- baddeleyite (ZrO2), Si-on-Zr substitution adjacent to a Ga-on-Zr substitution (Si(Zr)–Ga(Zr)), charge state -1: r²SCAN Bader charge on a single O atom at 2.9 Å from the defect centre -1.30 e, Bader charge on a single O atom at 3.0 Å from the defect centre -1.50 e, Bader charge on a single Zr atom at 3.1 Å from the defect centre 2.65 e, Bader charge on a single O atom at 3.4 Å from the defect centre -1.29 e, Bader charge on a single O atom at 3.6 Å from the defect centre -1.35 e, Bader charge on a single O atom at 3.8 Å from the defect centre -1.29 e
- beta-Ga2O3 (space group C2/m, no. 12), Li interstitial adjacent to an Al-on-Ga substitution (Li(i)–Al(Ga)), net charge +1, at the Ga lattice position having 6 O atoms 1.94 to 2.07 Å away: r²SCAN Bader charge on a single O atom at 2.6 Å from the defect centre -1.38 e, Bader charge on a single O atom at 2.9 Å from the defect centre -1.39 e, average Bader charge of 2 O atoms 3.3 Å from the defect center -1.33 e, Bader charge on a single O atom at 3.4 Å from the defect centre -1.38 e, Bader charge on a single Ga atom at 3.4 Å from the defect centre 1.89 e, Bader charge on a single O atom at 3.5 Å from the defect centre -1.29 e
- clean α-Al2O3(0001), surface O atom (bonded to 2 Al, and to Si of the adsorbate; 0.3 Å above the adsorbate-free surface's top heavy atom) beside intact adsorbed SiH3Cl, 0.73 nm⁻² coverage: r²SCAN on r²SCAN+rVV10 geometries (remark: partly dissociated, with a bond stretched by over 18%; at best metastable, as a reacted form is lower; a bond of the surface opens) initial-state Bader charge of O (no core hole) -1.67 e, final-state Bader charge of O, including the core-hole charge -0.97 e
- baddeleyite-type HfO2, Sr-on-Hf substitution adjacent to a S-on-O substitution (Sr(Hf)–S(O)), net charge 0, at the O lattice position having 3 Hf atoms 2.04 to 2.14 Å away: r²SCAN Bader charge on a single O atom at 2.4 Å from the defect centre -1.35 e, Bader charge on a single O atom at 2.5 Å from the defect centre -1.28 e, Bader charge on a single O atom at 2.7 Å from the defect centre -1.30 e, Bader charge on a single Hf atom at 2.7 Å from the defect centre 2.60 e, Bader charge on a single O atom at 2.8 Å from the defect centre -1.35 e, Bader charge on a single O atom at 2.9 Å from the defect centre -1.22 e
- hexagonal La2O3 (space group P-3m1), Zr on La's site next to interstitial O, charge +1, on the O site with 6 La at 2.73 Å: r²SCAN Bader charge on a single O atom at 1.1 Å from the defect centre -0.76 e, Bader charge on a single O atom at 2.0 Å from the defect centre -1.32 e, Bader charge on a single O atom at 2.2 Å from the defect centre -1.37 e, Bader charge on a single O atom at 2.3 Å from the defect centre -1.42 e, Bader charge on a single O atom at 2.4 Å from the defect centre -0.76 e, Bader charge on a single O atom at 2.9 Å from the defect centre -1.35 e
- α-cristobalite SiO2(101) with 4.9 single silanols per nm², O atom (in GeH3O3; bonded to 2 O) of the adsorbed product of the step O-GeH3* + O3 → O-GeH2(OOOH)* (earlier: Ge2H6 binds at O-H and loses GeH3 as GeH4; GeH3 = germyl), coverage 0.61 per nm²: r²SCAN on r²SCAN+rVV10 geometries (remark: the product may have lower forms) initial-state Bader charge of O (no core hole) -0.05 e
- HfZrO4 (space group Pc), Ga on Hf's site next to Sr on Hf's site, polar orthorhombic phase, Hf and Zr in alternate (001) planes, charge -3: r²SCAN Bader charge on a single O atom at 1.2 Å from the defect centre -1.31 e, Bader charge on a single O atom at 1.9 Å from the defect centre -1.34 e, Bader charge on a single O atom at 2.3 Å from the defect centre -1.33 e, Bader charge on a single O atom at 2.7 Å from the defect centre -1.34 e, Bader charge on a single O atom at 2.8 Å from the defect centre -1.31 e, Bader charge on a single O atom at 2.9 Å from the defect centre -1.34 e
- hydroxylated (0001) slab of wurtzite ZnO (bridging OH: 5.6 nm⁻²), surface O atom (bonded to Zn, and to Ta of the adsorbate; accepting an H bond from O; 0.6 Å above the adsorbate-free surface's top heavy atom) beside reacted TaCl5 (split into Cl4Ta (on O and Zn) and Cl (on Zn)), 0.92 nm⁻² coverage: r²SCAN on r²SCAN+rVV10 geometries (remark: the slab has an unscreened polarization field; other products may be lower) initial-state Bader charge of O (no core hole) -1.11 e, final-state Bader charge of O, including the core-hole charge -0.71 e